formula & symmetry & system & theory & result & experiment \\
\hline
CsCoSn$_{3}$O$_{8}$ & #8 & - & PBE+U & lattice constant a 14.93 Å; lattice constant b 3.253 Å; c-axis lattice parameter 10.59 Å; β (conventional cell) 134.7 deg & - \\
HoNiPb & #62 & - & GGA-PBE & lattice constant a 7.150 Å; lattice constant b 4.545 Å; c-axis lattice parameter 7.805 Å & - \\
PdSe2 & Pa-3 & +1.6% biaxial strain in the (111) plane & GGA-PBE & lattice constant a 6.298 Å; density ρ 7.033 g/cm^3; average nearest-neighbor distance 2.500 Å; shortest Pd nearest-neighbour distance 2.617 Å; d$_{max}$ from Pd to its first coordination shell 2.662 Å; strain perpendicular to the (111) plane -1.801 % & unstrained PdSe2 (distorted pyrite-type orthorhombic, Pbca): density = 6.77 g/cm³ \\
cadmoselite (CdSe) & - & - & GGA-PBE & lattice constant a 4.387 Å; c-axis lattice parameter 7.160 Å; density ρ 5.325 g/cm^3; average nearest-neighbor distance 2.685 Å; shortest Cd nearest-neighbour distance 2.685 Å; d$_{max}$ from Cd to its first coordination shell 2.691 Å & a = 4.309, c = 7.021 Å (hexagonal), density = 5.66 g/cm³ \\
Au$_{4}$SnSb & #146 & external pressure of 8 GPa & r²SCAN & lattice constant a 5.454 Å; c-axis lattice parameter 13.56 Å; density ρ 14.66 g/cm^3; average nearest-neighbor distance 2.810 Å; shortest Sb nearest-neighbour distance 2.827 Å; volume change -6.806 % & - \\
InGa$_{2}$N$_{3}$ & #156 & - & GGA-PBEsol & lattice constant a 3.290 Å; c-axis lattice parameter 8.130 Å; density ρ 6.455 g/cm^3; average nearest-neighbor distance 1.968 Å & - \\
Ta$_{2}$MoZn & #225 & - & GGA-PBEsol & lattice constant a 6.363 Å; density ρ 13.49 g/cm^3; average nearest-neighbor distance 2.755 Å & - \\
PtNiCu$_{2}$Al$_{4}$ & #25 & - & GGA-PBE & lattice constant a 3.089 Å; lattice constant b 4.162 Å; c-axis lattice parameter 8.345 Å; density ρ 7.564 g/cm^3; average nearest-neighbor distance 2.552 Å; shortest Pt nearest-neighbour distance 2.598 Å & - \\
Ag$_{3}$FeP$_{2}$O$_{8}$ & #12 & - & PBE+U & lattice constant a 8.678 Å; lattice constant b 5.413 Å; c-axis lattice parameter 7.561 Å; β (conventional cell) 96.00 deg & - \\
CuFeCl$_{4}$ & - & two-dimensional structure & GGA-PBEsol & lattice constant a 3.407 Å; lattice constant b 6.287 Å; average nearest-neighbor distance 2.374 Å; thickness between the outermost atoms 2.875 Å; shortest Fe nearest-neighbour distance 2.395 Å; d$_{max}$ from Fe to its first coordination shell 2.430 Å & - \\
In$_{2}$PSb & #8 & - & LDA & lattice constant a 6.195 Å; lattice constant b 5.528 Å; c-axis lattice parameter 6.179 Å; density ρ 6.880 g/cm^3; average nearest-neighbor distance 2.672 Å; β (conventional cell) 119.3 deg & - \\
HfW2TiO8 & Pm & -2% uniaxial strain along [010] & GGA-PBEsol & lattice constant a 4.844 Å; lattice constant b 2.860 Å; c-axis lattice parameter 9.695 Å; density ρ 8.926 g/cm^3; average nearest-neighbor distance 1.967 Å; shortest W nearest-neighbour distance 1.943 Å & - \\
TiNb4CN4 & C2/m & +3% uniaxial strain along [100] & r²SCAN & lattice constant a 10.65 Å; lattice constant b 3.069 Å; c-axis lattice parameter 7.644 Å; density ρ 7.534 g/cm^3; average nearest-neighbor distance 2.159 Å; shortest N nearest-neighbour distance 2.131 Å & - \\
CuNiF3 & R-3c & - & PBE+U & lattice constant a 5.392 Å; c-axis lattice parameter 13.91 Å & - \\
BiSbTe$_{3}$ & #12 & - & PBE+D3(BJ) & lattice constant a 15.30 Å; lattice constant b 4.268 Å; c-axis lattice parameter 9.691 Å; density ρ 7.511 g/cm^3; average nearest-neighbor distance 2.927 Å; β (conventional cell) 94.27 deg & - \\
In$_{2}$Al$_{3}$As$_{5}$ & #160 & -3% isotropic strain within the (0001) plane & GGA-PBEsol & lattice constant a 4.007 Å; c-axis lattice parameter 51.53 Å; density ρ 4.764 g/cm^3; average nearest-neighbor distance 2.467 Å; shortest As nearest-neighbour distance 2.439 Å; d$_{max}$ from As to its first coordination shell 2.621 Å & - \\